DFT results

Formula; Space group; Case; Functional; Result
Cu3Au-type PtNi3; -; (221) surface; DFT-r2SCAN; WF 4.67 eV
Ra7Mn6O19; C2/m; -; DFT-r2SCAN; "maximum atomic magnetic moment μ_max 2.44 μB; Js 0.00 T; energetic preference for ferromagnetism over the lowest-lying alternative ordering -69 meV per magnetic atom"
rhombohedral Pt2Te3; R-3m; -; r2SCAN+rVV10; formation energy per atom -0.42 eV/atom
pyrite-type magnesium ditelluride; -; -; DFT-r2SCAN; "crystal density 5.22 g cm⁻³; E_compound − E_competing phases -6 meV atom⁻¹; atomisation energy per atom 2.80 eV/atom"